Computed values

DD-RSH-CAM run on CuAu-ordered GaAlAs₂ (space group No. 115), As-site N (NAs), atomically ordered alloy (remark: this charge state isn't settled) finished: r_min(N–Al), charge state q = 0 = 1.96 Å, off-center displacement of N (charge state 0) = 0.05 Å, r_min(N–Al), charge state q = -1 = 1.94 Å, off-center displacement of N (charge state -1) = 0.09 Å